## NiMg3O4 (Pm-3m), temperature: 600
Boltzmann equation in the hybrid HSE06 results
remark: without scattering by spins
mean lattice thermal conductivity at 600 K by the Boltzmann equation in HSE06: 16.69 W/(m K)
lattice thermal conductivity in its worst direction at 600 K by the Boltzmann equation in HSE06: 16.69 W/(m K)
ratio of the best direction's lattice thermal conductivity to the worst's at 600 K by the Boltzmann equation in HSE06: 1.00

## Cu2TeSe3 (Cc)
Boltzmann equation in r2SCAN+rVV10 results
share of the lattice thermal conductivity that is tunnelling between modes at 300 K by the Boltzmann equation in r2SCAN: 17.99 %
ratio of the best direction's lattice thermal conductivity to the worst's at 300 K by the Boltzmann equation in r2SCAN: 1.36
lattice thermal conductivity in its worst direction at 300 K by the Boltzmann equation in r2SCAN: 0.85 W/(m K)
mean width of the phonons, as a share of their frequency, at 300 K by the Boltzmann equation in r2SCAN: 6.72 %
mean lattice thermal conductivity in r2SCAN with dispersion forces at 300 K: 0.953 W/(m K)

## Au3Hf (Pmmn)
DFT-r2SCAN results
net moment: 0.00 μB/atom

## pucherite (VBiO4)
DFT-r2SCAN results
electronic permittivity by r2SCAN: 5.64

## SnRhLa3 (Pnma)
DFT-r2SCAN results
energy of formation: -0.81 eV/atom

## Nb2LiO5 (Cc)
DFT-r2SCAN results
net moment: 0.00 μB/atom

## MoTm2O6 (C2/c)
DFT-HSE06 results
density: 8.00 g/cm³
energy above competing phases: -13 meV/atom

## hexagonal Y2O2S (P-3m1)
DFT-HSE06 results
computed least direct gap: 4.41 eV

## Ga3AsTeSe2 (010) surface (Cm)
r2SCAN+rVV10 results
ionization energy: 5.69 eV

## Mo7Ti (P4/mmm)
r2SCAN, for the best-conducting or the mean polarisation results
remark: above a zero of ε1 at 2.85 eV that is too damped to count
energy of the lowest plasmon for the best-conducting or the mean polarisation: 11.14 eV

## YGeTe4 (021) surface (Cmc2_1)
r2SCAN+rVV10 results
surface energy: 0.24 J/m2

## PtP3 (Im-3)
DFT-r2SCAN results
net moment: 0.00 μB/atom

## AlCoFe14 (110) surface (Cmmm)
DFT-r2SCAN results
surface energy: 2.56 J/m2

## PdSbAs (100) surface (P2_13)
DFT-r2SCAN results
surface energy: 0.71 J/m2

## SiTe (Cmc2_1)
r2SCAN+rVV10 results
lattice thermal conductivity along a at 300 K by the Boltzmann equation in r2SCAN: 13.24 W/(m K)
lattice thermal conductivity along b at 300 K by the Boltzmann equation in r2SCAN: 1.58 W/(m K)
lattice thermal conductivity along c at 300 K by the Boltzmann equation in r2SCAN: 13.88 W/(m K)
free path beyond which half of the heat is carried at 300 K by the Boltzmann equation in r2SCAN: 27.9 nm
mean lattice thermal conductivity with one isotope of each element at 300 K by the Boltzmann equation in r2SCAN: 10.07 W/(m K)
share of the heat-carrying phonons' scattering that is by four-phonon collisions at 300 K by the Boltzmann equation in r2SCAN: 10.0 %

## GaNa5Ge2 (001) surface (P2_1/m)
DFT-r2SCAN results
ionization energy: 2.66 eV

## VS2Br2 (P-1)
r2SCAN+rVV10 results
volume: 23.3 Å³/atom

## Ag2BaTe2 (Pnma)
DFT-r2SCAN results
energy of formation: -0.93 eV/atom

## Li2KP (Pmmn)
DFT-r2SCAN results
lattice thermal conductivity along a at 300 K by the Boltzmann equation in r2SCAN: 4.75 W/(m K)
lattice thermal conductivity along b at 300 K by the Boltzmann equation in r2SCAN: 2.64 W/(m K)
lattice thermal conductivity along c at 300 K by the Boltzmann equation in r2SCAN: 1.70 W/(m K)
free path beyond which half of the heat is carried at 300 K by the Boltzmann equation in r2SCAN: 8.2 nm
mean lattice thermal conductivity with one isotope of each element at 300 K by the Boltzmann equation in r2SCAN: 3.09 W/(m K)
share of the heat-carrying phonons' scattering that is by four-phonon collisions at 300 K by the Boltzmann equation in r2SCAN: 11.0 %

## BaAg2SiS4 (I222)
DFT-r2SCAN results
bulk modulus: 45 GPa

## Sr2Sc2B4O11 (P-1)
DFT-r2SCAN results
shear modulus: 53 GPa
Young's modulus: 137 GPa

## gamma-Y2Si2O7
G0W0@r2SCAN (with r2SCAN's spin-orbit coupling added) results
computed least direct gap by G0W0 with spin-orbit coupling: 7.86 eV
computed excess of the least direct gap over the band gap by G0W0 with spin-orbit coupling: 0.09 eV

## orthorhombic SnCd2O4
DFT-r2SCAN results
bulk modulus: 156 GPa

## Si2Se (Cmcm)
r2SCAN+D4 results
bulk modulus: 37 GPa